When MoO2Cl2 adsorbed on a full inhibitor layer of benzotriazole (bound by benzotriazole + OH* → C6H4N3* + H2O; 2.1 per nm²), less one molecule per cell, on amorphous SiO$_2$ with 4.1 OH/nm² (simulation cell cross-section 1.45 nm²) is calculated with transition-state theory on rev-vdW-DF2//r²SCAN+rVV10 (remark: not checked against measurements; a better pose may have been missed; one patch of a glass that a learned potential made; the reference layer relaxed to a lower form; the slab has a lower form; with estimated vibrations), the Arrhenius E$_a$ for molecular desorption at 400 °C is 0.60 eV, the log10 of the first-order rate constant for molecular desorption in s⁻¹ at 250 °C is 11.7 and the log10 of the first-order rate constant for molecular desorption in s⁻¹ at 400 °C is 13.0.